With HSE06 on r2SCAN geometries, we obtain for an O atom (bonded to 2 In, 1 Ga and 1 Zn; 2.37 Å from the defect) at an O vacancy (charge +2; the missing O was bonded to 3 Ga and 1 Zn; nearest metals Ga at 2.1 Å, Zn at 2.3 Å, Ga at 2.4 Å, Ga at 2.4 Å and Ga at 3.1 Å) in InGaZnO$_{4}$ in a low-density amorphous state at 5.53 g/cm³ (remark: such values missed their lab check; a learned potential made the glass) an oxygen-17 quadrupolar coupling C_Q of 3.80 MHz. With CCSD(T)//PBE0-D3(BJ), we obtain for the gas-phase reaction AsI3 + H2O → AsI2(OH) + HI (remark: not checked against measurements; the barrier from the reactants' complex may be much higher) a one-step barrier height in enthalpy at 298 K with respect to the free reactants of 81.3 kJ/mol. With PBE0-D3(BJ)//ωB97X-D3(BJ), we obtain for gaseous FeCp (name: (cyclopentadienyl)iron) (remark: a ground state's spin is unsure) a vertical ionisation energy (VIE) of 6.78 eV and an adiabatic ionisation energy of 6.62 eV. With harmonic transition-state theory on RPBE//rev-vdW-DF2, we obtain for the reaction Ti(C6H6)* → Ti(cyclo[CCHCHCHCHCH])* + H* on Al-terminated γ-TiAl(110) (remark: may include the slab's own magnetism) a log₁₀ of the forward rate constant k$_{f}$ (s⁻¹) at 200 °C of -6.6, a log₁₀ of the forward rate constant k$_{f}$ (s⁻¹) at 300 °C of -3.2 and a log₁₀ of the forward rate constant k$_{f}$ (s⁻¹) at 400 °C of -0.9. Calculations on gaseous WCl4(AsH3) (name: (arsine)tetrachlorotungsten) with ωB97M-V//ωB97X-D3(BJ) (remark: not checked against measurements) yield an adiabatic ionisation energy of 7.88 eV. Calculations on a Hg substitutional on Si (Hg$_{Si}$) in 4H-SiC (space group P6$_{3}$mc, no. 186) (on the hexagonal site of Si, net spin 1 μB at charge -1 and 0 μB at charge -2) with HSE06 (remark: such values missed their lab check) yield a 0 K emission peak width (FWHM) for capture of a CBM electron by the -1 charge state of 0.33 eV and an emission FWHM at 0 K for hole capture in charge state -2 of 0.31 eV. With RPBE on r2SCAN+rVV10 geometries, we obtain for one Rh atom on free-standing pristine monolayer 1H-WS2 (remark: not checked against measurements) an energy barrier for passing through the monolayer from the landing site of 5.12 eV. With ωB97M-V/SMD//B3LYP-D4, we obtain for the first transition state in the aqueous cleavage of the Ga-As bond of Ga(OH)2(H2O)-AsH2 (a cluster model of GaAs) by water (6 further explicit waters, in pure water, hydrolysis; at this point: H transfer) a WBI of the Ga–As bond to the leaving group of 0.78, a partial charge on the central Ga from IAO population analysis of 1.14 e and an IAO charge on the leaving As of 0.12 e. Calculations on an O atom (bonded to 1 In and 3 Zn at 1.94 to 2.10 Å) in amorphous 1:1:2 indium-gallium-zinc oxide (defect-free, quenched sample 1) with LAK on r2SCAN geometries (remark: such values missed their lab check; a learned potential made the glass) yield an oxygen-17 quadrupolar coupling C_Q of 1.60 MHz. With RPBE//rev-vdW-DF2, we obtain for the dissociation of adsorbed SiH$_{3}$OCH$_{3}$ into adsorbed CH$_{3}$O and SiH$_{3}$ on the Si-terminated NbSi$_{2}$(10$\bar{1}$2) surface (remark: not checked against measurements) a Δ$_{r}$E for separately adsorbed species of -0.47 eV. Calculations on the surface step Ta(CH$_{3}$)$_{3}$Cl$_{2}$* + AlH$_{2}$* → Ta(CH$_{3}$)$_{3}$Cl* + AlH$_{2}$Cl* on the aluminum-terminated (110) face of Al$_{3}$Ta with optB88-vdW//rev-vdW-DF2 (remark: this method puts whole depositions too far uphill; an adsorbed state has a lower form, perhaps behind a barrier) yield a Δ$_{r}$E for separately adsorbed species of -2.19 eV. Calculations on a N substitutional on Se (N$_{Se}$) in GeAsSe (space group Pnna, no. 52) with DD-RSH-CAM (remark: this method missed its lab check) yield a highest stable defect charge state of 1 e and a lowest stable charge state of -1 e. With a collision-limit estimate on r2SCAN-D4//PBE0-D3(BJ), we obtain for the gas-phase reaction SiH3(NEt2) → SiH3 + NEt2 (remark: not checked against measurements) a log10 of an upper bound on the high-pressure rate constant in s⁻¹ at 200 °C of -17.9, a log10 of an upper bound on the high-pressure rate constant in s⁻¹ at 300 °C of -11.6 and a log10 of an upper bound on the high-pressure rate constant in s⁻¹ at 400 °C of -7.1. With rev-vdW-DF2//r2SCAN+rVV10, we obtain for the reaction Mo(cht)(CO)3 → Mo(cht)(CO)2* + CO (Mo(cht)(CO)3 = tricarbonyl(cycloheptatriene)molybdenum) at a full inhibitor layer of acetylacetone (enol) (bound by Hacac + NH2* → C5H7O2* + NH3; 3.4 per nm²), less one molecule per cell, on amorphous Si3N4 with 4.3 NH2 and 4.3 NH per nm² (1.16 nm² cell) (remark: not checked against measurements; its edge-sharing tetrahedra may be unusually reactive; one patch of a glass that a learned potential made; the separated products may be too high; the slab has a lower form) an overall reaction energy, separated reactants to separated products of 1.98 eV. Calculations on the transition state of the gas-phase ligand exchange SiH2Cl2 + Al(N(CH3)2)3 → SiHCl2N(CH3)2 + AlH(N(CH3)2)2 (singlet path, step 1 of 2) with ωB97X-D3(BJ) yield a magnitude of the imaginary wavenumber of 21 1/cm, a bond length d_Si–Al of the additional bond between the two reacting species of 2.72 Å, a Mayer bond order of the additional Si–Al bond between the two reactants of 0.22 and a Σq_Hirshfeld (atoms of reactant 1) of -0.16 e. With PBEsol, we obtain for a single Cu adatom on a pseudomorphic Ni bilayer on Cu(111) (remark: not checked against measurements; the added element's arrangement is assumed) a ΔE$_{hop}$, easy direction of 0.070 eV. With ωB97X-D3(BJ), we obtain for gaseous AlH(NEtMe) (name: (ethylmethylamido)hydridoaluminium) a distance from central Al to ligand H of 1.609 Å, an interatomic distance d(Al-N) of 1.787 Å and an angle H-Al-N of 113 °. Calculations on the aqueous cleavage of the W-O bond of WO2(OH)-OWO2OH (a cluster model of WO3) by OH⁻ (1 further explicit water, etchant at 1 mol/L, hydrolysis) with LC-ωPBE-D3(BJ)/SMD//B3LYP-D4 (remark: this method missed its lab check; the metal has fewer neighbors than in many solids, so may react far more easily than its film; the metal may hold too few waters; with so few waters the separated reactants lie too high, so the etchant seems too reactive; ωB97M-V's barriers on metals are below measured ones; forms with a further bridge, which can be much lower, were left out) yield an overall free-energy barrier ΔG‡ (25 °C, largest climb from the reactants or any earlier minimum) of 9.3 kJ/mol and a decadic logarithm of the Eyring–Polanyi rate per bond in s⁻¹ at 25 °C with etchant at 1 mol dm⁻³ of 11.2. Calculations on interstitial B in zinc-blende InP (space group F-43m) with r2SCAN+rVV10 with HSE06 band edges (remark: a lower state may be missing; unreliable, as a larger cell changes the relaxation energy greatly) yield a Franck–Condon shift for electron capture at charge +3 of 0.15 eV and an average phonon energy for electron capture in charge state +3 of 24 meV. With PBEsol ΔSCF on r2SCAN+rVV10 geometries, we obtain for a C atom (bonded to H and 2 C; one of 3 alike) of intact adsorbed pyridine on fluorinated monoclinic HfO$_{2}$($\bar{1}$11) surface (18.3 F/nm²) (coverage 0.76 per nm²) (remark: not checked against measurements; the surface is metastable, as it has a lower form; a bond of the surface opens) a core-level C 1s binding-energy shift (relative to C bonded to H and 2 C in gaseous pyridine, 1.39 and 1.39 Å from its heavy neighbours) of 0.62 eV. Calculations on the reaction AlH$_{3}$(thf)(g) + e⁻ → AlH$_{3}$⁻(g) + THF(g) (thf: tetrahydrofuran) with r2SCAN-D4//ωB97X-D3(BJ) (remark: not checked against measurements) yield a thermochemical threshold E$_{th}$(0 K) of 0.53 eV. Calculations on the aqueous cleavage of the Si-N bond of Si(CH3)2(NH2)-NHSiH3 (a cluster model of SiCN) by water (helped by H3PO4) (3 further explicit waters, etchant at 1 mol/L, associative path) with ωB97M-V/SMD//B3LYP-D4 (remark: this method missed its lab check) yield a Gibbs free energy of the reactant complex relative to the separated reactants at 25 °C of -17.4 kJ/mol, a Gibbs free energy of the first transition state (Si-O bond formation) relative to the separated reactants at 25 °C of 17.1 kJ/mol, a Gibbs free energy at 25 °C of adduct intermediate Int1 referenced to the infinitely separated reactants of 5.5 kJ/mol, a G$_{rel}$ of the 2nd TS (2 H transfers, T = 25 °C, zero at isolated reactants) of 26.6 kJ/mol, a ΔG of the second intermediate vs. separated reactants (adduct, 25 °C) of -30.7 kJ/mol and a relative Gibbs energy of TS3 (Si-N scission, 25 °C, separated reactants = 0) of -20.4 kJ/mol. With r²SCAN, we obtain for an As substitutional on Si (As$_{Si}$) in zircon-type ZrSiO$_{4}$ a Q$_{Bader}$(As), q = +1 of 2.88 e and a Q$_{Bader}$(As), q = -1 of 1.83 e. Calculations on Sc-doped wurtzite AlN with Sc on 25% of cation sites (stress-free, one quasi-random Al36Sc12N48 cell) with PBEsol yield a clamped static relative permittivity perpendicular to the c axis of 9.58 and a static dielectric constant parallel to c at constant strain, ε$_{∥}$^S of 12.80.